First-principles data

When Pd3AgGe (P4/nmm) is calculated with DFT (r2SCAN), the magnetic moment is 0.00 μB/atom. When Cr1 Sn4 Ti1 (#180) is calculated with DFT (r2SCAN), the magnetic moment is 0.00 μB/atom. We ran r²SCAN+rVV10 on Ge1 Sb1 Se1 (#52) and found that its magnetic moment is 0.00 μB/atom. When Co13 Pt3 (#44) is calculated with DFT (r2SCAN), the magnetic moment is 1.58 μB/atom. When Li2BaSiO4 (P63cm) is calculated with hybrid DFT (HSE06), the magnetic moment is 0.00 μB/atom. We ran DFT (r2SCAN) on Ag2 O5 Ru1 Sc1 (#1) and found that its magnetic moment is 0.00 μB/atom. When Be1 Fe2 Ir1 (#129) is calculated with DFT (r2SCAN), the magnetic moment is 1.42 μB/atom. We ran DFT (r2SCAN) on Sc2 Si1 (#62) and found that its magnetic moment is 0.61 μB/atom. We ran r²SCAN+U on Cr1 Cu1 Ni2 O6 (#166) and found that its magnetic moment is 0.30 μB/atom. We ran DFT (r2SCAN) on Zr2IrSn (Pnma) and found that its magnetic moment is 0.00 μB/atom. We ran DFT (r2SCAN) on Ga1 N2 Ti1 (#156) and found that its magnetic moment is 0.25 μB/atom. We ran DFT (r2SCAN) on La1 O6 Ti1 V1 (#99) and found that its magnetic moment is 0.00 μB/atom. When In1 La2 Ni1 O6 (#14) is calculated with r²SCAN+U (remark: the magnetic order is undecided), the magnetic moment is 0.10 μB/atom. We ran r²SCAN+rVV10 on Bi1 Si1 Te3 (#148) and found that its magnetic moment is 0.00 μB/atom. We ran DFT (r2SCAN) on Au1 Ca2 Co4 Cu5 Ge4 O24 (#16) and found that its magnetic moment is 0.05 μB/atom. When Ba2 F7 In1 (#15) is calculated with DFT (r2SCAN), the magnetic moment is 0.00 μB/atom. We ran hybrid DFT (HSE06) on Ir1 O5 Sr3 (#15) (remark: the magnetic order is undecided) and found that its magnetic moment is 0.04 μB/atom. When Ir1 Ru1 Se4 (#14) is calculated with r²SCAN+rVV10, the magnetic moment is 0.00 μB/atom. When Fe1 Li2 O12 P4 (#62) is calculated with hybrid DFT (HSE06) (remark: the magnetic order is undecided), the magnetic moment is 0.00 μB/atom. When Fe3 La3 V4 (#129) is calculated with DFT (r2SCAN), the magnetic moment is 0.18 μB/atom. When CuHgF7 (P-1) is calculated with DFT (r2SCAN), the magnetic moment is 0.00 μB/atom. We ran DFT (r2SCAN) on Al3 Au2 Si5 (#35) and found that its magnetic moment is 0.00 μB/atom. We ran r²SCAN+U+rVV10 on O5 Sn2 V1 (#14) (remark: the magnetic order is undecided) and found that its magnetic moment is 0.12 μB/atom. We ran r²SCAN+rVV10 on Fr2 H1 Sb1 (#63) and found that its magnetic moment is 0.00 μB/atom.